PBE+D2 predicts that lithium nitride hydride (Li4NH) (I41/a) (remark: doubtful: it includes the strain energy of another functional's geometry) has a heat of formation of -0.6 eV atom⁻¹.
PBE predicts that nickeline (NiAs) (P63/mmc) has an a of 3.649 Å, a c-axis lattice parameter of 5.047 Å, a density ρ of 7.627 g/cm^3, a ⟨dNN⟩ of 2.455 Å and a smallest interatomic separation of 2.455 Å. In experiments on NiAs (P63/mmc), a = 3.602, c = 5.009 Å (nickeline) and the density is 7.57 g/cm³ (niccolite, 273 K).
PBEsol predicts that B replacing Se in nickel diselenide (NiSe2) (Pa-3) (substituted fraction x = 1/16) has a density of states N(E) averaged over approximately EF ± 0.4 eV of 0.565 states/eV per atom.
PBE gives a neutral Mo vacancy defect in Ta2WMoN4 (P-6m2) (32 atoms per supercell) an average outward displacement of the defect's nearest neighbors of 0.046 Å and a maximum host-atom displacement of 0.220 Å.